Calculated properties

According to r2SCAN molecular dynamics, the recoil ejection of HfF from the surface of a-HfO2, initially bare, with O swapped for 2 F at 2.5 nm⁻² (kick along the outward normal to the group HfF as a whole, which has 2 Hf-O and 2 Hf-F bonds to the surface and whose Hf lies 1.83 Å below the highest atom, 1.19 nm² cell at 0 K) (remark: not checked against measurements; a learned potential made the glass) has an estimated outward kinetic energy of the ejected HfF3O after a recoil of 17.42 eV of 1.50 eV and an estimated outward kinetic energy of the ejected HfF3O after a recoil of 27.61 eV of 10.75 eV.